Mo2S3Te (space group C2/m, monoclinic), two-dimensional (2D) nanosheet, thickness of 3 layers by SevenNet-l3i5+D3(BJ) (machine-learned potential) => cleavage energy 0.52 J/m2
BiSbSeTe2 (space group R-3m), sheet, 3 layers by r2SCAN+D4 => cleavage energy 0.25 J/m2
Hf2ZrS4Se2 (space group Cm, monoclinic), two-dimensional (2D) nanosheet, thickness of 2 layers by r2SCAN+D3(BJ) => cleavage energy 0.35 J/m2
tantalum ditelluride (space group R3m, rhombohedral), two-dimensional (2D) nanosheet, 1-layer by r2SCAN+D3(BJ) => cleavage energy 0.46 J/m2
Cu2MoSe4 (space group P-42m, tetragonal), two-dimensional (2D) nanosheet, thickness of 2 layers by r2SCAN+rVV10 => cleavage energy 0.31 J/m2
MoSTe (space group Pmmn), sheet, 1 layer by HSE06+D3 => cleavage energy 0.33 J/m2
Bi2Se2Te (space group R3m, rhombohedral), two-dimensional (2D) nanosheet, thickness of 2 layers by r2SCAN+D3(BJ) => cleavage energy 0.35 J/m2
CdSn2I6 (space group C2/m, monoclinic), two-dimensional (2D) nanosheet, thickness of 2 layers by PET-OMAD-S+D3(BJ) (machine-learned potential) => cleavage energy 0.33 J/m2
GeSeTe (space group P3m1, trigonal), two-dimensional (2D) nanosheet, thickness of 2 layers by LDA => cleavage energy 0.32 J/m2
Te2Se (space group R3m), sheet, 2 layers by MACE-MPA-0+D3(BJ) (machine-learned potential) => cleavage energy 0.54 J/m2
HfTaSe2Te2 (space group P2/m, monoclinic), two-dimensional (2D) nanosheet, thickness of 3 layers by r2SCAN+D3(BJ) => cleavage energy 0.43 J/m2
Sn3GeS4Se4 (space group Pm, monoclinic), two-dimensional (2D) nanosheet, thickness of 2 layers by r2SCAN+D3(BJ) => cleavage energy 0.31 J/m2